Computed values

RbPbNpCl$_6$ in P-31c, no. 163
functional: r2SCAN+rVV10 shifted to the HSE06 gap
direct optical absorption onset E$_{onset}$ at 1 μm⁻¹: 4.83 eV
theoretical absorption edge offset above E$_g$: 1.04 eV
direct optical absorption onset E$_{onset}$ at 10 μm⁻¹: 5.21 eV
absorption coefficient at 589 nm from direct transitions: 0.00 per μm
ideal solar cell efficiency η (thickness L = 0.5 μm, direct absorption): 0.0 %

FeInO3 in Pnma
functional: r2SCAN+U shifted to the HSE06 gap
direct optical absorption onset E$_{onset}$ at 1 μm⁻¹: 3.60 eV
theoretical absorption edge offset above E$_g$: 0.61 eV
direct optical absorption onset E$_{onset}$ at 10 μm⁻¹: 3.79 eV
absorption coefficient at 589 nm from direct transitions: 0.00 per μm
ideal solar cell efficiency η (thickness L = 0.5 μm, direct absorption): 0.8 %

SrNdAl3O7 in Cmm2
functional: r2SCAN shifted to the HSE06 gap
remark: 4f levels left out
direct optical absorption onset E$_{onset}$ at 1 μm⁻¹: 6.26 eV
theoretical absorption edge offset above E$_g$: 0.29 eV
direct optical absorption onset E$_{onset}$ at 10 μm⁻¹: 7.04 eV
absorption coefficient at 589 nm from direct transitions: 0.00 per μm
ideal solar cell efficiency η (thickness L = 0.5 μm, direct absorption): 0.0 %

Rb$_3$Pr$_2$SmO$_6$ in C2/m, no. 12
functional: r2SCAN shifted to the HSE06 gap
remark: 4f levels left out
direct optical absorption onset E$_{onset}$ at 1 μm⁻¹: 4.90 eV
theoretical absorption edge offset above E$_g$: 0.07 eV
direct optical absorption onset E$_{onset}$ at 10 μm⁻¹: 5.29 eV
absorption coefficient at 589 nm from direct transitions: 0.00 per μm
ideal solar cell efficiency η (thickness L = 0.5 μm, direct absorption): 0.0 %